Calculated properties

formula	space group	system	method	result
monoclinic Ga8Se5S3	Cm, no. 8	-	r2SCAN+D3(BJ)	D_calc 4.645 g/cc; mean nearest-neighbour (NN) spacing 2.384 angstrom; cell parameter a 32.47 angstrom; b lattice parameter 3.689 angstrom; unit-cell edge length c 6.380 angstrom; β angle of the conventional unit cell 101.1 degrees
Cr3Si-type Mo3Al	-	-	DFT-LDA	cell volume per atom 14.7 Å³/atom
trigonal SnPd2Te4Se2	P3m1, no. 156	at the lattice parameters of TiPd2Te4Se2	GGA-PBE	DOS within ~0.2 eV of E_F 0.447 states/eV per atom
trigonal InGa3Te2Se2	P3m1, no. 156	uniaxial strain ε = +2% along [0001]	DFT-LDA	energy difference ΔE with respect to the unstrained lattice 0.874 meV per atom; σ_uniaxial (tensile > 0) 0.464 GPa
cubic AuGa2	Fm-3m, no. 225	-	DFT-LDA	bulk modulus 96 GPa
monoclinic FeCoPt	C2/m, no. 12	(100) biaxial strain, ε = +3%	DFT-LDA	DOS within ~0.2 eV of E_F 1.075 states/eV per atom; spin polarization near E_F -57.68 %; largest local spin magnetic moment μ_spin 2.707 μB; energy difference ΔE with respect to the unstrained lattice 26.34 meV per atom; average in-plane stress (tensile positive) 11.41 GPa
rhombohedral TiSi4C5	R3m, no. 160	(11-20) biaxial strain, ε = -2.4%	GGA-PBE	energy difference ΔE with respect to the unstrained lattice 19.17 meV per atom; average in-plane stress (tensile positive) -11.74 GPa
ZrSnS4	-	sheet, +1.6% uniaxial strain in its plane, at right angles to a shortest lattice vector	r²SCAN	lowest zone-center optical phonon frequency (negative if imaginary) 41.86 cm-1
rhombohedral MgHgS2	R3m, no. 160	uniaxial strain ε = -1.6% along [11-20]	DFT-LDA	average strain perpendicular to the loading direction 0.603 %
tetragonal BaPdNiAs2	I-4m2, no. 119	-	rSCAN	DOS within ~0.2 eV of E_F 0.653 states/eV per atom
cubic MnS2	Pa-3, no. 205	-	GGA-PBE	magnetic moment per atom 0.34 μ_B/atom
trigonal LaLuAl2O6	P-3m1, no. 164	-	r²SCAN	conduction-band effective mass 0.40 m_0